First-principles data

According to r²SCAN, Mg4BeSi5F30 (R-3) has a G of 48 GPa and a Young modulus of 103 GPa.
According to r²SCAN, iron diselenide (P-421m, #113) has a G of 7 GPa and a Young modulus of 18 GPa.
According to r²SCAN, Be2La2O7Zr (P-421m, #113) has a G of 43.5 GPa and a Young modulus of 118 GPa.
According to r2SCAN+U, MnTiO3 (R3c) has a G of 76 GPa and a Young modulus of 198 GPa.
At the r2SCAN+rVV10 level, HfPbSe3 (Pnma, #62) shows a G of 20 GPa and a Young modulus of 50 GPa.
At the r²SCAN level, Co4Fe2Si6Y3 (C2/m, #12) shows a G of 103 GPa and a Young modulus of 247 GPa.
According to r²SCAN, MoNTa (P4/nmm, #129) has a G of 183 GPa and a Young modulus of 462 GPa.
At the r2SCAN+rVV10 level, Bi3RhTi (Cmmm, #65) shows a G of 14 GPa and a Young modulus of 37 GPa.
At the r²SCAN level, La3Ni2B2N3 (I4/mmm) shows a G of 72 GPa and a Young modulus of 187 GPa.
At the r²SCAN level, Mn8Cu3Ga5 (P4/mmm) shows a G of 62 GPa and a Young modulus of 154 GPa.
According to r²SCAN, L12 Fe3Ge has a G of 74 GPa and a Young modulus of 193 GPa.
At the r2SCAN+U level, CoO3Tc (R-3, #148) shows a G of 69 GPa and a Young modulus of 185 GPa.
According to r²SCAN, CFeLu (P42/mmc, #131) has a G of 68 GPa and a Young modulus of 172 GPa.
According to r²SCAN, Heusler Co2FeGe (Fm-3m, #225) has a G of 102 GPa and a Young modulus of 265 GPa.
At the r²SCAN level, AgCrCsFeO9V2 (P21/m, #11) shows a G of 22 GPa and a Young modulus of 57 GPa.
At the r²SCAN level, AlMn9Nb3Sc2 (C2, #5) shows a G of 83 GPa and a Young modulus of 188 GPa.
According to r²SCAN, GeNi9 (P4/mmm, #123) has a G of 101 GPa and a Young modulus of 261 GPa.
At the r2SCAN+U level, CuNdO3 (Pnma, #62) shows a G of 56 GPa and a Young modulus of 146 GPa.
At the r2SCAN+rVV10 level, CsFeSe2 (C2/c, #15) shows a G of 12 GPa and a Young modulus of 30 GPa.
According to r2SCAN+rVV10, indium(III) telluride (Cc, #9) has a G of 14 GPa and a Young modulus of 34 GPa.
According to r2SCAN+U, MnO2Zn (P3m1, #156) has a G of 32 GPa and a Young modulus of 90 GPa.
According to r2SCAN+U, Ba2NiTe3O12 (R-3m) has a G of 51 GPa and a Young modulus of 130 GPa.
At the r²SCAN level, Mn3Al5 (I-42d) shows a G of 81 GPa and a Young modulus of 189 GPa.
At the r2SCAN+D4 level, S12Te2W3 (P1, #1) shows a G of 16 GPa and a Young modulus of 39 GPa.